Calculations on one titanium atom on an unsupported 1H-phase NbS2 monolayer with one sulfur vacancy on the upper side with r2SCAN+rVV10 on rev-vdW-DF2 geometries (remark: this method missed its lab check; noisy, as this method makes the sheet falsely magnetic) yield a binding energy (at its deepest site, against the free atom, positive if bound) of 5.93 eV, an energy relative to the free atom (at the transition state for passing through) of -3.82 eV, an energy relative to an adatom on the pristine sheet (at its deepest site) of 0.22 eV and an energy relative to an adatom on the pristine sheet (at the transition state for passing through) of 2.34 eV.
Calculations on a surface Si atom (bonded to Cl and 3 Si; 1.9 Å below the adsorbate-free surface's top heavy atom) beside reacted Zr(NMe2)4 (split into C6H18ClN3Zr (with Cl from the slab, with no bond to the surface) and C2H6N (on Si)) on Si(100)-(2×1) with the dangling bond of every dimer atom saturated by one Cl (areal coverage of 0.85 per square nanometer) with PBEsol ΔSCF on r2SCAN+rVV10 geometries (remark: its lab check passed, but had no case like this; other products may be lower; less sure, as electrons probably drifted into a level that the hole pulls down) yield a core-level Si 2p3/2 binding energy (from the vacuum level of the adsorbate-free surface, calibrated to one measured line) of 105.86 eV and a core-level Si 2p3/2 binding-energy shift (relative to the substrate's own line) of 0.85 eV.
With PBE0-D3(BJ), we obtain for the gas-phase reaction GeMeCl3 → GeMeCl2 + Cl a Ge-Cl distance to the leaving ligand in the reactant of 2.133 Å, a total Wiberg-Mayer bond order to the leaving ligand of 0.88, a relaxed force constant of the bond that breaks of 255 N/m, a Bader charge on the leaving ligand in the reactant of -0.54 e and an electronic dissociation energy to unrelaxed fragments of 398 kJ/mol.
With r2SCAN+rVV10, we obtain for the reaction SiMe3(NMe2) → C5H14NSi* + H* (by C-H scission; SiMe3(NMe2) = (dimethylamino)trimethylsilane) on clean (110) facet of W (1.13 nm² surface unit cell) a Bader charge of the reacting W atom at the transition state of 0.22 e, a Bader charge of the reacting C atom at the transition state of -1.01 e and a Bader charge of the reacting H atom at the transition state of -0.10 e.
With DFT-r2SCAN, we obtain for one extra H2O molecule (intact or dissociated into two OH groups) in amorphous In-Ga-Zn-O (In:Ga:Zn = 1:1:4) (Fermi level at the conduction band minimum, against water vapour) (remark: a learned potential made the glass; not checked against measurements, and a related check on crystals missed; without dispersion) a standard deviation over sites beside voids of the formation energy (charge 0, as two hydroxyls) of 0.19 eV and a standard deviation over sites beside voids of the formation energy (charge 0, as a whole molecule) of 0.59 eV.
Calculations on the gas-phase dissociative electron attachment e⁻ + GaMeBr2 → GaMeBr⁻ + Br with r2SCAN-D4//ωB97X-D3(BJ) (remark: not checked against measurements) yield a thermochemical threshold energy at 0 K of 1.93 eV.
Calculations on the reaction BuSH → SBu* + H* (by S-H scission; BuSH = butanethiol) on clean (110) facet of Mo (lateral cell area 1.12 nm², under 10 Pa of gas) with transition-state theory on r2SCAN+rVV10 (remark: this method missed its lab check on sticking probabilities) yield a log10 of the net rate per site in s⁻¹, ignoring competing reactions (150 °C) of 4.4, a log10 of the net rate per site in s⁻¹, ignoring competing reactions (250 °C) of 4.4, a log10 of the net rate per site in s⁻¹, ignoring competing reactions (350 °C) of 4.3 and a log10 of the net rate per site in s⁻¹, ignoring competing reactions (450 °C) of 4.3.
Calculations on gaseous InEt2Cl⁺ (doublet, cation of: chlorodiethylindium) with ωB97X-D3(BJ) yield a shortest In-C distance (center to ligand) of 2.124 Å, a longest In-C distance (center to ligand) of 2.460 Å, a In-Cl distance of 2.253 Å, a C-In-C angle of 105 degrees, a smallest C-In-Cl angle of 102 degrees and a largest C-In-Cl angle of 154 degrees.
With rev-vdW-DF2, we obtain for AlHCp adsorbed on Al/Ir-terminated IrAl(110) (remark: this method missed its lab check) a formation energy (against Al(s), CH4(g) and H2(g)) of 3.13 eV.
With DFT-r2SCAN, we obtain for hydrogen interstitial defect in a-Ga-Zn-O, Ga/Zn = 1/2 (model 3 (156 atoms/cell)) (remark: a learned potential made the glass; not checked against measurements) a mean energy over all O sites, relative to the most stable form found (charge +1) of 0.99 eV and a standard deviation of the energy over all O sites (charge +1) of 0.41 eV.
Calculations on interstitial H at the C core of the Frank partial of vacancy type in SiC (space group P63mc) (4H polytype, Burgers vector 1/4[0001], line along ⟨11-20⟩, fault plane (0001), lowest core structure found, one defect per 12.3 Å of line) with dielectric-dependent r2SCAN hybrid on r2SCAN geometries (remark: the same calculation in r2SCAN missed its lab check in Si) yield a binding energy to the dislocation (positive if they attract, Fermi level at mid-gap, charge 0 at the core and +1 in the bulk) of 2.41 eV.
With detailed balance with unit sticking on rev-vdW-DF2, we obtain for CH2CCCCH2* on Co/Si-terminated CoSi2(110) (remark: this method missed its lab check on binding energies) a log10 of the desorption rate constant in s⁻¹ (200 °C) of -14.8, a log10 of the desorption rate constant in s⁻¹ (300 °C) of -8.8 and a log10 of the desorption rate constant in s⁻¹ (400 °C) of -4.6.
With ωB97M-V/SMD//B3LYP-D4 with 12 explicit outer waters and a learned potential's vibrations, we obtain for the aqueous conversion of [TeCl4(H2O)2] (octahedral, singlet) to [TeCl4(H2O)] (square pyramidal, singlet) (mass-balanced with liquid-phase water) (remark: not checked against measurements; unsure by about 10 kJ/mol) a standard Gibbs energy change at 25 °C of 5.0 kJ/mol.
With DFT-r2SCAN, we obtain for the C_{i} defect in alpha-quartz O2Si (space group P3221, #154) (charge -2, C1 symmetry, atom: the defect's C, with 1 O and 2 Si as neighbours) a single-atom (Einstein) wavenumber (stiffest axis, with all other atoms held) of 1017 cm-1, a single-atom (Einstein) wavenumber (middle axis, with all other atoms held) of 852 cm-1 and a single-atom (Einstein) wavenumber (softest axis, with all other atoms held) of 377 cm-1.
Calculations on Cd-doped wurtzite ZnO with Cd on 50% of cation sites (0 GPa, Zn24Cd24O48 quasirandom supercell, single configuration) with DFT-r2SCAN (remark: not checked against measurements; the gap is narrow, which makes responses unsure) yield a static permittivity perpendicular to c (at fixed strain) of 10.78 and a static permittivity along c (at fixed strain) of 11.67.
Calculations on a Si atom (bonded to 4 O at 1.58 to 1.74 Å; 2.3 Å from the defect's centre; 2.4 Å into the amorphous SiO2 from the interface) at interstitial H (charge +1; 1.3 Å into the amorphous SiO2 from the interface) in a stack of SiO2 film on the Si(110) substrate with PBEsol ΔSCF on HSE06 geometries (remark: atoms' shifts narrowly missed their lab check; one small model of the interface; the frozen core made Si's shifts 12% too large in test molecules; includes this model's interface dipole) yield a core-level Si 2p binding-energy shift (relative to the mean line inside the Si without the defect) of 4.43 eV, an initial-state part of the Si 2p shift (relative to the mean line inside the Si without the defect) of 2.47 eV and a final-state (screening) part of the Si 2p shift (relative to the mean line inside the Si without the defect) of 1.96 eV.
Calculations on the Mg_{i} defect in diamond (C) (q = +2, n_def = 1 × 10²⁰ cm⁻³, no scattering by free carriers) with PBEsol (partly with r2SCAN force constants) + T-matrix and Boltzmann transport (remark: the same calculation in r2SCAN missed its lab check on dopants that give free carriers; from a small supercell, whose images affect the defect strongly) yield a reduction of the lattice thermal conductivity at 300 K of 75 % and an added thermal resistivity at 300 K of 1.3 m K/kW.
With ωB97M-V/SMD//B3LYP-D4, we obtain for the first transition state in the aqueous cleavage of the Si-O bond of Si(CH3)(OH)2-OH (a cluster model of a low-k organosilicate) by H3PO4 (3 further explicit waters, etchant at 1 mol/L, associative path; at this point: Si-O forms and H transfer) a Si-O Wiberg bond order (bond to the leaving group) of 0.71, an intrinsic atomic orbital charge on the central Si of 1.78 e, an intrinsic atomic orbital charge on the leaving O of -0.89 e and a Si-O Wiberg bond order (forming bond) of 0.38.
With ωB97M-V//ωB97X-D3(BJ), we obtain for gaseous SnCl2(PMe3) (name: dichloro(trimethylphosphine)tin) a change in the cation's energy on relaxing from the neutral's geometry of -0.46 eV.
With RPBE//rev-vdW-DF2, we obtain for CH2OH* → CHOH* + H* on Co(0001) an activation barrier from the adsorbed reactant of 0.44 eV.
With HSE06 (relaxed in HSE06), we obtain for interstitial molecular H2 in amorphous In-Ga-Zn-O with In:Ga:Zn of 4:1:1 (remark: a learned potential made the glass; not checked against measurements) a standard deviation over sites beside voids of the lowest single-hop barrier (charge 0, from H2 to one H on metal and a hydroxyl) of 0.20 eV and a standard deviation over sites beside voids of the lowest single-hop barrier (charge 0, H2 moves to another place) of 0.59 eV.
Calculations on an O atom (bonded to 1 Ti at 1.73 Å and 1 Hf at 2.22 Å with an angle of 134°; 2.1 Å into the amorphous HfO2 from the electrode's outer plane) in a stack of amorphous HfO2 between TiN(001) electrodes with 5.2 more O per nm² with r2SCAN ΔSCF (remark: atoms' shifts narrowly missed their lab check; one small model of the interface; the stack has a lower, rebuilt form; the shift's zero is unsure by a few tenths of an eV) yield a core-level O 1s binding-energy shift (relative to the mean line 3 to 5.5 Å from the metal in the amorphous HfO2) of -0.62 eV.
Calculations on the gas-phase dissociation 1-C6H12 → CH2CHCH2CH2 + C2H5 (parent molecule: 1-hexene) with CCSD(T)//ωB97X-D3(BJ) (remark: not checked against measurements) yield a bond dissociation energy at 0 K of 3.75 eV.
With LAK on r2SCAN geometries, we obtain for an O atom (bonded to 3 In; 2.57 Å from the defect) at interstitial H (charge -1; as a hydroxyl; nearest metals In at 2.3 Å, In at 2.5 Å, Zn at 2.5 Å, In at 2.6 Å and In at 2.8 Å) in amorphous phase of In-Ga-Zn-O with 4:2:3 cation stoichiometry (remark: such values missed their lab check; a learned potential made the glass; metals trap two of the electrons, and in HSE06 such forms are almost never as stable as charge +1) a quadrupole coupling C_Q of ¹⁷O of 3.70 MHz.